1. amorphous SiO2 surface with 2.1 trimethylsiloxy and 2.1 OH groups per nm², band of the symmetric Si-O stretch of OH bonded to Si (mixed with the bend of OH bonded to Si; one mode per cell), cell covering 1.5 square nanometres: rev-vdW-DF2 (remark: not checked against measurements; one small patch, and a learned potential made the glass) IR band intensity per simulation cell (electric field along the surface normal) 2.3 km/mol
2. β-Si3N4(0001) covered with NH2 (6.0 nm⁻²) and NH (6.0 nm⁻²), band of the twist of NH2 bonded to Hf and Si (mixed with the wag of NH2 bonded to Hf and Si; the higher in wavenumber of 2 such; one mode per cell) at the reacting site before the step N-H* + N-Hf(NH2)3* → (N)2Hf(NH2)2* + NH3 (earlier: HfCl4 binds at N-H and loses Cl as HCl, then NH3 replaces the grafted group's Cl with NH2, releasing HCl (three times)), cell covering 1.5 square nanometres: GGA-PBEsol (remark: not checked against measurements) IR band intensity per simulation cell (electric field along the surface normal) 17 km/mol
3. bare Ta(110), band of the skeletal bend at CH bonded to two C and Ru (mixed with the skeletal bend at Ru bonded to five C and four Ta; bend of CH bonded to two C and Ru; the higher in wavenumber of 2 such; 2 modes per cell) at the reacting site after the step RuCp2 → Ru(C5H5)* + C5H5*, 1.2 nm² cell: r2SCAN+rVV10 (remark: not checked against measurements; the product may have lower forms) IR band intensity per simulation cell (electric field along the surface normal) 0.0 km/mol
4. Mo(110) (clean), band of the symmetric Si-C stretch of CH3 bonded to Mo and Si (one mode per cell) at the reacting site after the step SiMe3(NMe2) → SiMe3* + NMe2*, cell covering 1.1 square nanometres: r2SCAN+rVV10 (remark: not checked against measurements; the product may have lower forms) IR band intensity per simulation cell (electric field along the surface normal) 3.0 km/mol